compound	symmetry	system	method	remark	result	measured
HoCoC2	Amm2	-	r2SCAN meta-GGA	-	plasma energy 2.2 eV; root mean square Fermi speed 0.25 ×10⁶ m/s; states of both spins at Fermi level 0.34 per eV per atom; electron phonon coupling lambda 0.27; transport electron phonon coupling 0.28; phonon energy below which half of the transport coupling lies 31 meV	-
diyttrium trichloride	C2/m, #12	electron transport	r2SCAN with spin–orbit coupling	The undoped crystal's own electrons and holes change the coefficient by 10 μV/K or more up to 10¹⁸ per cm³ at 600 K and up to 10¹⁹ at 900 K, and the second set's often at heavier doping and lower temperature too. Those values hang on the gap, and on giving electrons and holes the same relaxation time. r2SCAN usually makes a gap too narrow. HSE06 gives these bands a gap of 1.22 eV	Seebeck coefficient at 600 K (doping 1e+18 per cm³) -692 μV/K; Seebeck coefficient at 600 K (doping 1e+19 per cm³) -522 μV/K; Seebeck coefficient at 600 K (doping 1e+20 per cm³) -327 μV/K; Seebeck coefficient at 600 K (doping 1e+21 per cm³) -154 μV/K	-
monoclinic MgB<sub>12</sub>C<sub>2</sub>	-	-	r2SCAN meta-GGA	-	mean on site force constant (Mg) 125 N/m; mean on site force constant (B) 381 N/m; mean on site force constant (C) 441 N/m	-
grandidierite (MgAl<sub>3</sub>SiO<sub>6</sub>(BO<sub>3</sub>))	-	-	r2SCAN meta-GGA	-	rms displacement at 298 K (O, a) 0.078 Å; rms displacement at 298 K (O, b) 0.067 Å; rms displacement at 298 K (O, c) 0.070 Å	-
ScGaO<sub>3</sub>	C2/c, #15	-	r2SCAN meta-GGA	-	mean linear thermal expansion (1300 K) 6.4 ppm/K	-
LiSrAs	Pnma, #62	at 600 kelvin	r2SCAN meta-GGA	-	lattice thermal conductivity (a) 1.1 W/(m K); lattice thermal conductivity (b) 1.6 W/(m K); lattice thermal conductivity (c) 0.94 W/(m K)	-
ScAlIrO<sub>6</sub>	P-31c, #163	-	r2SCAN meta-GGA	-	rms displacement along one axis at 298 K (Sc) 0.068 Å; rms displacement along one axis at 298 K (Al) 0.063 Å; rms displacement along one axis at 298 K (Ir) 0.051 Å; rms displacement along one axis at 298 K (O) 0.070 Å	-
BaNi(SeO<sub>3</sub>)<sub>2</sub>	C2/c, #15	at 300 kelvin	r2SCAN+U	-	median speed (heat carriers along the worst direction) 1.3 km/s; median lifetime (heat carriers along the worst direction) 4.3 ps	-
barium hydroxide bromide	Pnma, #62	-	r2SCAN meta-GGA	-	mean phonon frequency (Ba) 87 cm-1; mean phonon frequency (O) 326 cm-1; mean phonon frequency (H) 1522 cm-1; mean phonon frequency (Br) 77 cm-1	-
VMn	Pm-3m, #221	-	r2SCAN meta-GGA	without LO-TO splitting	highest zone-center phonon frequency 252 cm-1	-
Sr<sub>2</sub>SeS	R-3m, #166	at 600 kelvin	r2SCAN+rVV10	-	lattice thermal conductivity 3.9 W/(m K); isotopically pure lattice thermal conductivity 3.9 W/(m K); lattice thermal conductivity in 100 nm grains 3.0 W/(m K); lattice thermal diffusivity 2.7 mm²/s; isochoric heat capacity 1.42 MJ/(m³ K); heat capacity weighted anharmonic linewidth percent of frequency 2.4	-
Gd<sub>3</sub>BiO<sub>7</sub>	P-1, #2	at 300 kelvin	r2SCAN meta-GGA	-	lattice thermal conductivity (a) 3.2 W/(m K); lattice thermal conductivity (b) 3.1 W/(m K); lattice thermal conductivity (c) 3.5 W/(m K)	-
epsilon-zinc(II) hydroxide	-	-	r2SCAN meta-GGA	-	formation energy -1.28 eV/atom	formation enthalpy = -641.9 kJ/mol (single crystal, 298 K)
rock-salt HfC	Fm-3m	-	r2SCAN meta-GGA	-	mean on site force constant (Hf) 292 N/m; mean on site force constant (C) 229 N/m	-
double perovskite Sr<sub>2</sub>TbRuO<sub>6</sub>	-	-	r2SCAN and HSE06	-	electronic permittivity 4.82; ionic permittivity 17.2; refractive index 2.19; birefringence 0.017; reflectance below the gap 0.140; electronic polarisability 18.4 Å³ per formula unit	-
Sr2AlVO5	Ima2	-	r2SCAN+U	-	mean on site force constant (Sr) 134 N/m; mean on site force constant (Al) 459 N/m; mean on site force constant (V) 286 N/m; mean on site force constant (O) 203 N/m	-